* the reaction Me-amd* + O* → CH3NC(CH3)NCH2* + OH* on Ru(10-11), Me-amd: N,N'-dimethylacetamidinate: harmonic transition-state theory on rev-vdW-DF2 (remark: this method missed its lab check on barriers) log10 of the forward rate constant in s⁻¹ (200 °C, per site at unit coverages) -1.3, log10 of the forward rate constant in s⁻¹ (300 °C, per site at unit coverages) 1.2, log10 of the forward rate constant in s⁻¹ (400 °C, per site at unit coverages) 3.0, log10 of the backward rate constant in s⁻¹ (300 °C, per site at unit coverages) 1.8
* CH3CHCH* → CH2CHCH* + H* on the Si/Ti-terminated C54-TiSi2(131) surface (lattice parameters a < b < c): harmonic transition-state theory on optB88-vdW//rev-vdW-DF2 (remark: the same calculation in rev-vdW-DF2 missed its lab check on barriers) log10 of the forward rate constant in s⁻¹ (200 °C) 10.2, log10 of the forward rate constant in s⁻¹ (300 °C) 10.7, log10 of the forward rate constant in s⁻¹ (400 °C) 11.0, log10 of the backward rate constant in s⁻¹ (300 °C, per site at unit coverages) 10.2
* decomposition of chemisorbed or physisorbed CHNH2 to surface-bound CHNH and H on Al/Sc-terminated Al3Sc(111): harmonic transition-state theory on optB88-vdW//rev-vdW-DF2 (remark: the same calculation in rev-vdW-DF2 missed its lab check on barriers) log10 of the forward rate constant in s⁻¹ (200 °C) 2.5, log10 of the forward rate constant in s⁻¹ (300 °C) 4.4, log10 of the forward rate constant in s⁻¹ (400 °C) 5.7, log10 of the backward rate constant in s⁻¹ (300 °C, per site at unit coverages) 0.8
* the reaction Al(iPr-amd)I* → AlI* + iPr-amd* on Al/Ni-terminated NiAl(110), iPr-amd: N,N'-diisopropylacetamidinate: harmonic transition-state theory on rev-vdW-DF2 (remark: this method missed its lab check on barriers; a bond is so stretched that an adsorbate may be little more than its pieces; the saddle has no imaginary mode on a rigid slab; the barrier may be far too high, as the path may not begin at the reactant's lowest pose; DFT didn't follow the whole path) log10 of the forward rate constant in s⁻¹ (200 °C) -0.2, log10 of the forward rate constant in s⁻¹ (300 °C) 1.8, log10 of the forward rate constant in s⁻¹ (400 °C) 3.2